Computed values

Within PET-OMat-S (machine-learned potential), Mn3Co3Ni2N2 [Pmmm] is found to have a lowest optical phonon at the zone centre (negative if imaginary) of 93.68 cm⁻¹.

Within PET-MAD-S 1.6 (machine-learned potential), NbP [I41md] ((001) in-plane biaxial strain of -1%) is found to have a lowest optical phonon at the zone centre (negative if imaginary) of 177.5 cm⁻¹.

Within PET-OMAD-S+D3(BJ) (machine-learned potential), ZnGeN2 [R3m] (+1% [0001] uniaxial strain) is found to have a lowest optical phonon at the zone centre (negative if imaginary) of 117.6 cm⁻¹.

Within PET-MAD-S 1.6 (machine-learned potential), hcp Ru [P63/mmc] ((0001) in-plane biaxial strain of +2.25%) is found to have a lowest optical phonon at the zone centre (negative if imaginary) of 187.7 cm⁻¹.

Within PBE+D3(BJ), ordered W0.5Mo0.5S2 [P-6m2] (+2% [11-20] uniaxial strain) is found to have a lowest optical phonon at the zone centre (negative if imaginary) of 32.18 cm⁻¹.

In6P2AsSb3 [Pmm2] was studied in DFT-PBEsol, where its lowest optical phonon at the zone centre (negative if imaginary) equals 30.76 cm⁻¹.

Within PET-OMAD-S (machine-learned potential), ordered Ge0.25Si0.75 [P-4m2] is found to have a lowest optical phonon at the zone centre (negative if imaginary) of 113.8 cm⁻¹.

ordered Sn0.375Ge0.625Se0.875Te0.125 [Pm] was studied in DFT (LDA), where its lowest optical phonon at the zone centre (negative if imaginary) equals 28.15 cm⁻¹.